Simulation summary

r²SCAN+rVV10 run on tetragonal BaTiO3(001) thin film (space group P4mm) with chromium (001) top and bottom electrodes shorted together, 16 cation planes thick, ending in TiO2 below and BaO above, bcc Cr strained to fit the film, single domain, polarized away from the top interface, reached by spontaneous reversal from the opposite polarity, at the interface that the polarization points toward (remark: not checked against measurements) finished: distance from the film's outermost cations to the electrode's first plane = 1.80 Å, buckling of the electrode's first plane = 0.00 Å, Bader charge of the nearer half of the electrode = 2.90 e/nm², mean Bader charge of the film's outermost O = -1.27 e, greatest height of the film's O beyond its outermost cations = -0.08 Å
r²SCAN+rVV10 run on short-circuited metal-insulator-metal stack (metal: W(110), insulator: wurtzite GaN(0001)), 8 cation planes thick, bcc W strained to fit the film, single domain, at the interface that the polarization points toward (remark: not checked against measurements; an interface reacted; the film reconstructed here) finished: distance from the film's outermost cations to the electrode's first plane = 2.48 Å, buckling of the electrode's first plane = 0.11 Å, Bader charge of the nearer half of the electrode = 0.16 e/nm², mean Bader charge of the film's outermost N = -1.56 e, greatest height of the film's N beyond its outermost cations = -0.68 Å
r²SCAN+rVV10 run on tetragonal BaTiO3(001) thin film (space group P4mm) with aluminum (001) top and bottom electrodes shorted together, 16 cation planes thick, ending in TiO2 below and BaO above, fcc Al strained to fit the film, abrupt single-domain model, polarized toward the top interface, polarity named as it started, at the interface that the polarization points away from (remark: not checked against measurements; the film lost most of its polarization as it relaxed; an electrode reconstructed) finished: distance from the film's outermost cations to the electrode's first plane = 2.11 Å, buckling of the electrode's first plane = 0.00 Å, Bader charge of the nearer half of the electrode = 6.26 e/nm², mean Bader charge of the film's outermost O = -1.47 e, greatest height of the film's O beyond its outermost cations = 0.23 Å
r²SCAN+rVV10 run on tetragonal BaTiO3(001) thin film (space group P4mm) with platinum (001) top and bottom electrodes shorted together, 13 cation planes thick, ending in TiO2, fcc Pt strained to fit the film, abrupt single-domain model, at the interface that the polarization points toward (remark: not checked against measurements) finished: distance from the film's outermost cations to the electrode's first plane = 2.03 Å, buckling of the electrode's first plane = 0.00 Å, Bader charge of the nearer half of the electrode = -0.25 e/nm², mean Bader charge of the film's outermost O = -1.15 e, greatest height of the film's O beyond its outermost cations = -0.11 Å